{"formula": "Mo(110) (clean surface)", "case": "reaction [C6H5N]H* + InCp → [C6H5N]In* + CpH (InCp = (cyclopentadienyl)indium) at a full inhibitor layer of aniline (bound by aniline → C6H6N* + ½ H2; 2.6 per nm²), cell footprint 1.54 nm², gas pressure set to 10 Pa", "xc": "transition-state theory on r2SCAN+rVV10", "remark": "not checked against measurements; an unconfirmed saddle; with estimated vibrations", "log10 of net reaction events per site per second at 150 °C, disregarding competing reactions": -12.4, "log10 of net reaction events per site per second at 250 °C, disregarding competing reactions": -10.0, "log10 of net reaction events per site per second at 350 °C, disregarding competing reactions": -8.4}
{"formula": "wurtzite CoO(0001) with 5.7 bridging OH per nm² (a model of native cobalt oxide)", "case": "reaction Ru(tmm)(CO)3 → Ru(tmm)(CO)2* + CO (Ru(tmm)(CO)3 = tricarbonyl(trimethylenemethane)ruthenium) at a full inhibitor layer of ethanol (bound by EtOH + OH* → C2H5O* + H2O; 5.7 per nm²), less one molecule per cell,, cell footprint 1.40 nm², gas pressure set to 10 Pa", "xc": "transition-state theory on optB88-vdW//r2SCAN+rVV10", "remark": "not checked against measurements; from a constrained structure, not a true saddle; this method nearly closes the oxide's gap; with estimated vibrations", "log10 of net reaction events per site per second at 150 °C, disregarding competing reactions": -24.4, "log10 of net reaction events per site per second at 250 °C, disregarding competing reactions": -19.9, "log10 of net reaction events per site per second at 350 °C, disregarding competing reactions": -16.8}
{"formula": "amorphous SiO2 with 4.1 OH/nm²", "case": "reaction O-H* + TiBr4 → O-TiBr3* + HBr at a full inhibitor layer of (dimethylamino)trimethylsilane (bound by SiMe3(NMe2) + H* → SiC3H9* + C2H7N; 2.8 per nm²), less one molecule per cell,, cell footprint 1.45 nm², gas pressure set to 10 Pa", "xc": "transition-state theory on ωB97M-V//r2SCAN+rVV10", "remark": "not checked against measurements; one patch of a glass that a learned potential made; the slab has a lower form; with estimated vibrations", "log10 of net reaction events per site per second at 250 °C, disregarding competing reactions": -3.0, "log10 of net reaction events per site per second at 400 °C, disregarding competing reactions": -2.4, "log10 of net reaction events per site per second at 550 °C, disregarding competing reactions": -2.0}
{"formula": "amorphous HfO2 with 6.7 OH per nm²", "case": "reaction [C3H3N2]H* + Hf(NMe2)4 → [C3H3N2]Hf(NMe2)3* + HNMe2 (Hf(NMe2)4 = tetrakis(dimethylamido)hafnium) at a full inhibitor layer of imidazole (bound by imidazole + OH* → C3H3N2* + H2O; 3.3 per nm²), 1.19 nm² cell, gas at 10 Pa", "xc": "transition-state theory on r2SCAN+rVV10", "remark": "not checked against measurements; one patch of a glass that a learned potential made; with estimated vibrations", "log10 of net reaction events per site per second at 150 °C, disregarding competing reactions": 4.1, "log10 of net reaction events per site per second at 250 °C, disregarding competing reactions": 4.0, "log10 of net reaction events per site per second at 350 °C, disregarding competing reactions": 3.2}
{"formula": "TiN(111), with a full layer of O in the places of the next N, and H on one O in three, carrying the product of O-H* + Ru(acac)2(CO)2 → O-Ru(acac)(CO)2* + Hacac", "case": "reaction Ru(acac)(CO)2* + H2 → RuH(CO)2* + Hacac, cell footprint 1.62 nm², gas pressure set to 10 Pa", "xc": "transition-state theory on r2SCAN+rVV10", "remark": "not checked against measurements; the precursor's own reaction is doubtful", "log10 of net reaction events per site per second at 150 °C, disregarding competing reactions": -11.1, "log10 of net reaction events per site per second at 250 °C, disregarding competing reactions": -8.5, "log10 of net reaction events per site per second at 350 °C, disregarding competing reactions": -6.7, "log10 of net reaction events per site per second at 450 °C, disregarding competing reactions": -5.4}
{"formula": "a-MoO3 with 4.1 OH/nm² (Mo native oxide model)", "case": "reaction O-H* + MoO2Cl2 → O-MoO2Cl* + HCl at a full inhibitor layer of ethanol (bound by EtOH + OH* → C2H5O* + H2O; 3.4 per nm²), less one molecule per cell,, cell footprint 1.46 nm², gas pressure set to 10 Pa", "xc": "transition-state theory on rev-vdW-DF2//r2SCAN+rVV10", "remark": "not checked against measurements; a structure isn't fully relaxed; from a constrained structure, not a true saddle; one patch of a glass that a learned potential made; with estimated vibrations", "log10 of net reaction events per site per second at 250 °C, disregarding competing reactions": -1.2, "log10 of net reaction events per site per second at 400 °C, disregarding competing reactions": -1.2, "log10 of net reaction events per site per second at 550 °C, disregarding competing reactions": -1.1}
{"formula": "amorphous Si3N4 with surface densities of 4.3 NH2 and 4.3 NH per nm²", "case": "reaction Ru(tmm)(CO)3 → Ru(tmm)(CO)2* + CO (Ru(tmm)(CO)3 = tricarbonyl(trimethylenemethane)ruthenium) at a full inhibitor layer of pinacolborane (bound by HBpin + H* → BC6H12O2* + H2; 1.7 per nm²), cell footprint 1.16 nm², gas pressure set to 10 Pa", "xc": "transition-state theory on ωB97M-V//r2SCAN+rVV10", "remark": "not checked against measurements; a spectator ligand has slipped on or left its metal; from a constrained structure, not a true saddle; its edge-sharing tetrahedra may be unusually reactive; one patch of a glass that a learned potential made; the constraint may raise the top; the slab has a lower form; with estimated vibrations", "log10 of net reaction events per site per second at 150 °C, disregarding competing reactions": -27.1, "log10 of net reaction events per site per second at 250 °C, disregarding competing reactions": -22.0, "log10 of net reaction events per site per second at 350 °C, disregarding competing reactions": -18.5}
{"formula": "hydroxylated monoclinic ZrO2(-111), with 4.5 bridging OH per nm², carrying the product of O-H* + Mo(NtBu)2(NMe2)2 → O-Mo(NtBu)2(NMe2)* + HNMe2", "case": "reaction Mo(NtBu)2(NMe2)* + H2 → MoH(NtBu)2* + HNMe2, cell footprint 1.33 nm², gas pressure set to 10 Pa", "xc": "transition-state theory on r2SCAN+rVV10", "remark": "not checked against measurements", "log10 of net reaction events per site per second at 150 °C, disregarding competing reactions": -16.5, "log10 of net reaction events per site per second at 250 °C, disregarding competing reactions": -12.8, "log10 of net reaction events per site per second at 350 °C, disregarding competing reactions": -10.3, "log10 of net reaction events per site per second at 450 °C, disregarding competing reactions": -8.6}
{"formula": "disordered RuO2 on Ru(0001) with an OH density of 3.8 nm⁻² (ruthenium native-oxide model)", "case": "reaction CoCp2 → C10H9Co* + H* (by C-H scission, and then H2O leaves to the gas, taking the surface's OH with it; CoCp2 = bis(cyclopentadienyl)cobalt), cell footprint 1.57 nm², gas pressure set to 10 Pa", "xc": "transition-state theory on r2SCAN+rVV10", "remark": "this method missed its lab check on sticking probabilities; an upper limit; crowded by its periodic images; one patch of a glass that a learned potential made; the adsorbed molecule is an ion", "log10 of net reaction events per site per second at 150 °C, disregarding competing reactions": -2.3, "log10 of net reaction events per site per second at 250 °C, disregarding competing reactions": 0.4, "log10 of net reaction events per site per second at 350 °C, disregarding competing reactions": 2.3, "log10 of net reaction events per site per second at 450 °C, disregarding competing reactions": 3.4}
{"formula": "W(110) (clean surface)", "case": "reaction Si2Cl6 → Si2Cl5* + Cl* at a full inhibitor layer of butanethiol (bound by BuSH → C4H9S* + ½ H2; 6.1 per nm²), less one molecule per cell,, cell footprint 1.48 nm², gas pressure set to 10 Pa", "xc": "transition-state theory on r2SCAN+rVV10", "remark": "not checked against measurements; from a constrained structure, not a true saddle; other bonds change too; the inhibitors move aside, over an unknown barrier; the reference layer relaxed to a lower form; with estimated vibrations", "log10 of net reaction events per site per second at 250 °C, disregarding competing reactions": -16.9, "log10 of net reaction events per site per second at 400 °C, disregarding competing reactions": -13.3, "log10 of net reaction events per site per second at 550 °C, disregarding competing reactions": -11.2}
{"formula": "clean Ge(100)-p(2×2) with buckled dimers", "case": "reaction Si2H6 → SiH2(SiH3)* + H*, cell footprint 1.28 nm², gas pressure set to 10 Pa", "xc": "transition-state theory on r2SCAN+rVV10", "remark": "this method missed its lab check on sticking probabilities; a lower path may exist; the product can fall back, so it assumes a further step that takes 1 s; the product may have a lower form", "log10 of net reaction events per site per second at 150 °C, disregarding competing reactions": 1.6, "log10 of net reaction events per site per second at 250 °C, disregarding competing reactions": 1.3, "log10 of net reaction events per site per second at 350 °C, disregarding competing reactions": 0.1, "log10 of net reaction events per site per second at 450 °C, disregarding competing reactions": -1.5}
{"formula": "clean c-TaN(100), distorted", "case": "reaction HfCl4 → HfCl3* + Cl* at a full inhibitor layer of bis(dimethylamino)dimethylsilane (bound by SiMe2(NMe2)2 → SiC4H12N* + C2H6N*; 1.3 per nm²), cell footprint 1.54 nm², gas pressure set to 10 Pa", "xc": "transition-state theory on r2SCAN+rVV10", "remark": "not checked against measurements; its electronic state is in doubt; the ideal slab's distortion is peculiar to this cell; the product can fall back, so it assumes a further step that takes 1 s; with estimated vibrations", "log10 of net reaction events per site per second at 150 °C, disregarding competing reactions": -5.4, "log10 of net reaction events per site per second at 250 °C, disregarding competing reactions": -4.4, "log10 of net reaction events per site per second at 350 °C, disregarding competing reactions": -4.1}
{"formula": "bare Cu(111)", "case": "reaction HfCp2Me2 → Hf(C5H5)2Me* + Me* (HfCp2Me2 = bis(cyclopentadienyl)dimethylhafnium) at a full inhibitor layer of butanethiol (bound by BuSH → C4H9S* + ½ H2; 6.1 per nm²), less one molecule per cell,, 1.48 nm² cell, gas at 10 Pa", "xc": "transition-state theory on optB88-vdW//r2SCAN+rVV10", "remark": "not checked against measurements; from a constrained structure, not a true saddle; the final products' energy is unknown; with estimated vibrations", "log10 of net reaction events per site per second at 150 °C, disregarding competing reactions": -40.8, "log10 of net reaction events per site per second at 250 °C, disregarding competing reactions": -33.4, "log10 of net reaction events per site per second at 350 °C, disregarding competing reactions": -28.3}
{"formula": "amorphous Ta2O5 with 4.7 OH per square nanometre, following O-H* + MoOF4 → O-MoOF3* + HF", "case": "reaction MoOF3* + H2 → MoHF3(OH)*, cell footprint 1.27 nm², gas pressure set to 10 Pa", "xc": "transition-state theory on r2SCAN+rVV10", "remark": "not checked against measurements; one patch of a glass that a learned potential made; the precursor's own reaction is doubtful; the product can fall back, so it assumes a further step that takes 1 s; the slab has a lower form; with estimated vibrations", "log10 of net reaction events per site per second at 150 °C, disregarding competing reactions": -24.0, "log10 of net reaction events per site per second at 250 °C, disregarding competing reactions": -21.4, "log10 of net reaction events per site per second at 350 °C, disregarding competing reactions": -19.6, "log10 of net reaction events per site per second at 450 °C, disregarding competing reactions": -18.3}
{"formula": "Cu2O(100) with 5.6 bridging OH per nm² (a model of copper's native oxide), carrying the product of O-H* + CoCp2 → O-Co(C5H5)* + CpH", "case": "reaction Co(C5H5)* + H2 → CoH* + CpH, cell footprint 1.43 nm², gas pressure set to 10 Pa", "xc": "transition-state theory on optB88-vdW//r2SCAN+rVV10", "remark": "not checked against measurements; a bond of the adsorbed molecule is much longer than in the gas; a spin crossing wasn't calculated; its electronic state is in doubt; the precursor's own reaction is doubtful", "log10 of net reaction events per site per second at 150 °C, disregarding competing reactions": -10.5, "log10 of net reaction events per site per second at 250 °C, disregarding competing reactions": -9.6, "log10 of net reaction events per site per second at 350 °C, disregarding competing reactions": -7.0, "log10 of net reaction events per site per second at 450 °C, disregarding competing reactions": -5.2}
{"formula": "amorphous Al2O3 with 7.2 OH/nm²", "case": "reaction O-[C4H12NSi]* + HfCl4 → O-HfCl3* + [C4H12NSi]Cl at a full inhibitor layer of bis(dimethylamino)dimethylsilane (bound by SiMe2(NMe2)2 + H* → SiC4H12N* + C2H7N; 1.8 per nm²), cell footprint 1.11 nm², gas pressure set to 10 Pa", "xc": "transition-state theory on ωB97M-V//r2SCAN+rVV10", "remark": "not checked against measurements; an unconfirmed saddle; one patch of a glass that a learned potential made; the separated products may be too high; the slab has a lower form; with estimated vibrations", "log10 of net reaction events per site per second at 350 °C, disregarding competing reactions": -4.3}
{"formula": "amorphous WO3 with 4.1 OH per nm² (a model of tungsten's native oxide), carrying the product of O-H* + Ru(C6H6)(chd) → O-Ru(C6H6)(chd·H)*", "case": "reaction Ru(C6H6)(chd·H)* + H2 → Ru(chd·H)(H2)* + C6H6 (with the co-reactant's H-H bond parted), 1.46 nm² cell, gas at 10 Pa", "xc": "transition-state theory on optB88-vdW//r2SCAN+rVV10", "remark": "not checked against measurements; a higher saddle may lie on the way; a lower path may exist; an unconfirmed saddle; one patch of a glass that a learned potential made; with estimated vibrations", "log10 of net reaction events per site per second at 150 °C, disregarding competing reactions": 1.1, "log10 of net reaction events per site per second at 250 °C, disregarding competing reactions": 1.7, "log10 of net reaction events per site per second at 350 °C, disregarding competing reactions": 2.2, "log10 of net reaction events per site per second at 450 °C, disregarding competing reactions": 2.5}
{"formula": "Si0.5Ge0.5(100) whose mixed Si-Ge dimers bear OH on Si and H on Ge, on alternating sides of the row", "case": "reaction Ge-H* + Hf(NMe2)4 → Ge-Hf(NMe2)3* + HNMe2 (Hf(NMe2)4 = tetrakis(dimethylamido)hafnium), cell footprint 1.22 nm², gas pressure set to 10 Pa", "xc": "transition-state theory on r2SCAN+rVV10", "remark": "this method missed its lab check on sticking probabilities; one random arrangement of the alloy; with estimated vibrations", "log10 of net reaction events per site per second at 150 °C, disregarding competing reactions": -1.7, "log10 of net reaction events per site per second at 250 °C, disregarding competing reactions": -2.6, "log10 of net reaction events per site per second at 350 °C, disregarding competing reactions": -3.2, "log10 of net reaction events per site per second at 450 °C, disregarding competing reactions": -3.6}
{"formula": "Ta(110) (clean surface)", "case": "reaction HfCl4 → HfCl3* + Cl* at a full inhibitor layer of aniline (bound by aniline → C6H6N* + ½ H2; 2.4 per nm²), less one molecule per cell,, cell footprint 1.23 nm², gas pressure set to 10 Pa", "xc": "transition-state theory on optB88-vdW//r2SCAN+rVV10", "remark": "not checked against measurements; the product can fall back, so it assumes a further step that takes 1 s; with estimated vibrations", "log10 of net reaction events per site per second at 150 °C, disregarding competing reactions": -6.3, "log10 of net reaction events per site per second at 250 °C, disregarding competing reactions": -4.9, "log10 of net reaction events per site per second at 350 °C, disregarding competing reactions": -4.0}
{"formula": "bare NiAl(110) surface", "case": "reaction Ru(tmm)(CO)3 → C7H5O3Ru* + H* (by C-H scission; Ru(tmm)(CO)3 = tricarbonyl(trimethylenemethane)ruthenium), cell footprint 0.92 nm², gas pressure set to 10 Pa", "xc": "transition-state theory on rev-vdW-DF2//r2SCAN+rVV10", "remark": "this method missed its lab check on sticking probabilities; a higher saddle may lie on the way; assumes that the H is carried off; the adsorbed molecule has a nearly broken bond; with estimated vibrations", "log10 of net reaction events per site per second at 150 °C, disregarding competing reactions": 4.0, "log10 of net reaction events per site per second at 250 °C, disregarding competing reactions": 3.1, "log10 of net reaction events per site per second at 350 °C, disregarding competing reactions": 2.3, "log10 of net reaction events per site per second at 450 °C, disregarding competing reactions": 1.8}
{"formula": "hydroxylated (0001) surface of wurtzite ZnO with 5.6 bridging OH groups per nm²", "case": "reaction MoCl5 → MoCl4* + Cl* at a full inhibitor layer of aniline (bound by aniline + OH* → C6H6N* + H2O; 4.9 per nm²), cell footprint 1.44 nm², gas pressure set to 10 Pa", "xc": "transition-state theory on r2SCAN+rVV10", "remark": "not checked against measurements; a structure isn't fully relaxed; from a constrained structure, not a true saddle; the adsorbed precursor is ionized, so this holds only at about one per cell; the final products' energy is unknown; the polar slab has an unscreened field; with estimated vibrations", "log10 of net reaction events per site per second at 250 °C, disregarding competing reactions": -61.5, "log10 of net reaction events per site per second at 400 °C, disregarding competing reactions": -48.0, "log10 of net reaction events per site per second at 550 °C, disregarding competing reactions": -39.3}
{"formula": "bare C54-TiSi2(001)", "case": "reaction Hf(NMe2)4 → C8H23HfN4* + H* (by C-H scission; Hf(NMe2)4 = tetrakis(dimethylamido)hafnium) at a full inhibitor layer of acetic acid (bound by AcOH → C2H3O2* + H*; 3.2 per nm²), less one molecule per cell,, 1.57 nm² cell, gas at 10 Pa", "xc": "transition-state theory on optB88-vdW//r2SCAN+rVV10", "remark": "not checked against measurements; assumes that the H is carried off; the slab has a lower form; with estimated vibrations", "log10 of net reaction events per site per second at 150 °C, disregarding competing reactions": -5.4, "log10 of net reaction events per site per second at 250 °C, disregarding competing reactions": -1.9, "log10 of net reaction events per site per second at 350 °C, disregarding competing reactions": -1.7}
{"formula": "Si(100)-(2×1):NH2,H (one pair per dimer, NH2 confined to one side of the dimer row)", "case": "reaction Si-H* + HfCl4 → Si-HfCl3* + HCl, cell footprint 1.18 nm², gas pressure set to 10 Pa", "xc": "transition-state theory on rev-vdW-DF2//r2SCAN+rVV10", "remark": "this method missed its lab check on sticking probabilities; with estimated vibrations", "log10 of net reaction events per site per second at 150 °C, disregarding competing reactions": -9.9, "log10 of net reaction events per site per second at 250 °C, disregarding competing reactions": -5.5, "log10 of net reaction events per site per second at 350 °C, disregarding competing reactions": -4.3, "log10 of net reaction events per site per second at 450 °C, disregarding competing reactions": -3.7}